Calculated properties

An O atom (bonded to 1 In and 3 Zn; 2.62 Å from the defect) at interstitial H (charge -1; as H on metal; nearest metals In at 1.8 Å, Zn at 1.8 Å, Zn at 2.8 Å, Zn at 2.9 Å and Zn at 3.0 Å) in non-crystalline In-Zn oxide of metal composition In:Zn = 1:5 was studied in HSE06 on r2SCAN geometries (remark: such values missed their lab check; a learned potential made the glass; usually not the lowest form at this charge), where its ¹⁷O quadrupole coupling constant (C_Q) equals 1.56 MHz.
Within r2SCAN meta-GGA, an O atom (bonded to 1 Ga and 3 Zn; 2.65 Å from the defect) at interstitial H (charge -1; as H on metal; nearest metals Zn at 1.7 Å, Zn at 1.7 Å, Ga at 2.6 Å, Ga at 3.0 Å and Zn at 3.6 Å) in amorphous In-Ga-Zn oxide (In:Ga:Zn = 1:3:2) (remark: such values missed their lab check; a learned potential made the glass; usually not the lowest form at this charge; the sign means little, as η is near 1) is found to have a ¹⁷O quadrupole coupling constant (C_Q) of -3.43 MHz and a quadrupolar asymmetry parameter ηQ of 0.98.
An O atom (bonded to 2 In and 1 Ga; 2.63 Å from the defect) at interstitial H (charge +1; as a hydroxyl; nearest metals Zn at 2.5 Å, Zn at 2.6 Å, In at 2.8 Å, In at 2.8 Å and In at 3.2 Å) in amorphous In-Ga-Zn-O (In:Ga:Zn = 2:1:2) was studied in LAK on r2SCAN geometries (remark: such values missed their lab check; a learned potential made the glass; includes a lasting rearrangement of the glass), where its ¹⁷O quadrupole coupling constant (C_Q) equals 5.47 MHz.
An O atom (bonded to 2 Ga and 1 Zn; 3.07 Å from the defect) at an O vacancy (charge +2; the missing O was bonded to 2 Ga and 1 Zn; nearest metals Ga at 1.8 Å, Zn at 2.3 Å, Ga at 2.4 Å, Ga at 3.1 Å and Ga at 3.1 Å) in amorphous Ga-Zn oxide (Ga:Zn = 2:1) was studied in HSE06 on r2SCAN geometries (remark: such values missed their lab check; a learned potential made the glass), where its ¹⁷O quadrupole coupling constant (C_Q) equals 4.95 MHz.
An O atom (bonded to 4 In; 3.42 Å from the defect) at interstitial H (charge +1; as a hydroxyl; nearest metals In at 2.6 Å, In at 2.6 Å, Zn at 2.7 Å, In at 2.8 Å and In at 3.3 Å) in amorphous In-Ga-Zn-O (In:Ga:Zn = 10:1:1) was studied in HSE06 on r2SCAN geometries (remark: such values missed their lab check; a learned potential made the glass; the sign means little, as η is near 1), where its ¹⁷O quadrupole coupling constant (C_Q) equals 2.63 MHz.
An O atom (bonded to 1 In, 2 Ga and 1 Zn; to 1 In, 1 Ga and 2 Zn without the defect; 3.15 Å from the defect) at an O vacancy (charge +2; the missing O was bonded to 2 In and 1 Ga; nearest metals Ga at 2.3 Å, In at 2.5 Å, Zn at 2.6 Å, In at 2.9 Å and Zn at 3.2 Å) in a-InGaZnO₄ obtained at a quenching rate of 3 K ps⁻¹ was studied in r2SCAN meta-GGA (remark: such values missed their lab check; a learned potential made the glass; includes a lasting rearrangement of the glass), where its ¹⁷O quadrupole coupling constant (C_Q) equals 2.76 MHz and its quadrupolar asymmetry parameter ηQ equals 0.37.
An O atom (bonded to 4 In; 2.85 Å from the defect) at an O vacancy holding one H (charge +1; as H on metal; the missing O was bonded to 3 In and 1 Ga; nearest metals In at 2.0 Å, In at 2.4 Å, Ga at 2.5 Å, In at 2.6 Å and In at 2.8 Å) in non-crystalline In-Ga oxide of metal composition In:Ga = 3:1 was studied in HSE06 on r2SCAN geometries (remark: such values missed their lab check; a learned potential made the glass; includes a lasting rearrangement of the glass), where its ¹⁷O quadrupole coupling constant (C_Q) equals 3.82 MHz.
An O atom (bonded to 1 In, 1 Ga and 2 Zn; 2.50 Å from the defect) at interstitial H (charge -1; as H on metal; nearest metals Ga at 1.7 Å, Zn at 2.2 Å, In at 2.2 Å, Zn at 2.8 Å and In at 3.1 Å) in amorphous In-Ga-Zn-O (In:Ga:Zn = 1:1:2) was studied in HSE06 on r2SCAN geometries (remark: such values missed their lab check; a learned potential made the glass; usually not the lowest form at this charge), where its ¹⁷O quadrupole coupling constant (C_Q) equals 2.28 MHz.
An O atom (bonded to 3 In at 2.05 to 2.20 Å) in amorphous In-Zn oxide (In:Zn = 5:1) (defect-free, quenched sample 5) was studied in r2SCAN meta-GGA (remark: such values missed their lab check; a learned potential made the glass), where its ¹⁷O quadrupole coupling constant (C_Q) equals 4.73 MHz and its quadrupolar asymmetry parameter ηQ equals 0.27.
An O atom (bonded to 1 In, 1 Ga and 1 Zn; 3.26 Å from the defect) at an O vacancy holding one H (charge +1; as H on metal; the missing O was bonded to 1 In, 1 Ga and 1 Zn; nearest metals Ga at 1.8 Å, Zn at 1.9 Å, In at 2.3 Å, Ga at 3.2 Å and Ga at 3.5 Å) in amorphous In-Ga-Zn-O (In:Ga:Zn = 3:2:1) was studied in r2SCAN meta-GGA (remark: such values missed their lab check; a learned potential made the glass), where its ¹⁷O quadrupole coupling constant (C_Q) equals 3.86 MHz and its quadrupolar asymmetry parameter ηQ equals 0.87.
Within HSE06 on r2SCAN geometries, an O atom (bonded to 3 In and 1 Zn; 2.26 Å from the defect) at interstitial H (charge -1; as a hydroxyl; nearest metals Zn at 2.4 Å, Zn at 2.5 Å, Zn at 2.5 Å, Zn at 2.6 Å and In at 3.0 Å) in non-crystalline In-Zn oxide of metal composition In:Zn = 2:1 (remark: such values missed their lab check; a learned potential made the glass; it may ionize in a larger cell; metals trap two of the electrons, and in HSE06 such forms are almost never as stable as charge +1) is found to have a ¹⁷O quadrupole coupling constant (C_Q) of 4.89 MHz.
Within HSE06 on r2SCAN geometries, an O atom (bonded to 3 In and 1 Zn at 1.97 to 2.29 Å) in amorphous In-Ga-Zn-O (In:Ga:Zn = 4:1:1) (defect-free, quenched sample 6) (remark: such values missed their lab check; a learned potential made the glass) is found to have a ¹⁷O quadrupole coupling constant (C_Q) of -2.53 MHz.